Simulation summary

According to CCSD(T)//ωB97X-D3(BJ), the gas-phase electron-impact dissociative ionization e + GeF(OH)₃ → Ge(OH)₃⁺ + F + 2e (remark: not checked against measurements) has an E_th (thermochemical, 0 K) of 13.23 eV.